First-principles data

At the PBEsol level, CuCrO2 (copper(I) chromite) (C2/m) (under uniaxial strain of +0.8% in the [001] direction) shows an electron effective mass m* of 0.90 m_e. According to PBE, Sr3SnTi2O9 (P4/mmm) has an electron effective mass m* of 0.65 m_e. According to PBE, geikielite (magnesium titanium trioxide) (R-3) (uniaxial [11-20] strain of -3%, laterally clamped) (remark: doubtful: the k-points may have missed a band edge, or a crossing of bands) has an electron effective mass m* of 3.53 m_e. According to GFN1-xTB (tight binding), ordered Ge0.5Si2.5N4 (Pm) (+2.4% (010) biaxial strain) has an electron effective mass m* of 0.89 m_e.